Q: What does r2SCAN on HSE06 geometries give for a Si vacancy in beta-silicon carbide (3C polytype, charge -1, spin 3/2, about Td symmetry, nucleus: C with 4 Si at 1.88 to 1.91 Å, 2.96 Å from the atom with the most spin, mean of 12 alike) (remark: in a test radical the isotropic part was over 25% off the all-electron value)?
A: The isotropic ¹³C hyperfine coupling a is 5.56 MHz and the axial ¹³C hyperfine coupling b (A∥ = a + 2b) is 1.28 MHz.

Q: What does PBEsol on HSE06 geometries give for interstitial C in monoclinic ZrO2 in P21/c (charge +3, spin 1/2, about C1 symmetry, nucleus: C with 3 O at 1.35 to 1.39 Å and 3 Zr at 2.65 to 2.76 Å, part of the defect and with the most spin) (remark: this charge is never the stable one)?
A: The isotropic ¹³C hyperfine coupling a is 380 MHz, the axial ¹³C hyperfine coupling b (A∥ = a + 2b) is 53.3 MHz and the net spin on the atom (in its Voronoi cell) is 0.524 electrons.

Task: estimate the HSE06 result for a vacancy of C next to interstitial H in C in Fd-3m (charge 0, spin 3/2, about C3v symmetry, nucleus: C with 4 C at 1.54 Å, 2.52 Å from the atom with the most spin, mean of 3 alike, the lower in isotropic coupling's size of 2 such) (remark: a state with opposed spins is lower; not HSE06's ground state).
Answer: isotropic ¹³C hyperfine coupling a 3.95 MHz, axial ¹³C hyperfine coupling b (A∥ = a + 2b) -0.41 MHz, net spin on the atom (in its Voronoi cell) 0.014 electrons, net s spin on the atom (in its PAW sphere) 0.002 electrons and net p spin on the atom (in its PAW sphere) 0.009 electrons

Q: What does PBEsol on HSE06 geometries give for the C-B pair (C_{Si}–B_{Si}) in β-silicon nitride (charge 0, spin 1/2, about C1 symmetry, nucleus: C with 3 N at 1.34 to 1.44 Å, part of the defect, 2.57 Å from the atom with the most spin)?
A: The isotropic ¹³C hyperfine coupling a is 0.07 MHz, the axial ¹³C hyperfine coupling b (A∥ = a + 2b) is 0.68 MHz and the net spin on the atom (in its Voronoi cell) is -0.001 electrons.

Q: What does PBEsol on HSE06 geometries give for a C interstitial defect in wurtzite aluminum nitride in P6_3mc, No. 186 (charge +3, spin 1/2, about C3v symmetry, nucleus: C with 3 N at 1.46 to 1.47 Å and 3 Al at 2.24 to 2.25 Å, part of the defect and with the most spin) (remark: this charge is never the stable one; a lower, rearranged state exists)?
A: The isotropic ¹³C hyperfine coupling a is 241 MHz, the axial ¹³C hyperfine coupling b (A∥ = a + 2b) is 49.6 MHz and the net spin on the atom (in its Voronoi cell) is 0.453 electrons.

Q: What does PBEsol on HSE06 geometries give for Au on Si's site next to C on Si's site in diamond cubic Si in Fd-3m (charge 0, spin 1/2, about Cs symmetry, nucleus: C with 3 Si at 1.93 Å and 1 Au at 2.23 Å, part of the defect, 4.08 Å from the atom with the most spin)?
A: The isotropic ¹³C hyperfine coupling a is -2.19 MHz, the axial ¹³C hyperfine coupling b (A∥ = a + 2b) is 2.01 MHz and the net spin on the atom (in its Voronoi cell) is 0.019 electrons.

Task: estimate the HSE06 result for the H-C pair (H_{i}–C_{Si}) in low quartz (silica) (charge 0, spin 1/2, about C1 symmetry, nucleus: C with 3 O at 1.33 to 1.38 Å, part of the defect and with the most spin) (remark: this charge is never the stable one).
Answer: isotropic ¹³C hyperfine coupling a 478 MHz, axial ¹³C hyperfine coupling b (A∥ = a + 2b) 71.0 MHz, net spin on the atom (in its Voronoi cell) 0.671 electrons, net s spin on the atom (in its PAW sphere) 0.073 electrons and net p spin on the atom (in its PAW sphere) 0.348 electrons